Calculated properties

## TaW2Nb [#216]
LDA results
remark: without LO-TO splitting
ω_max(Γ): 239 cm^-1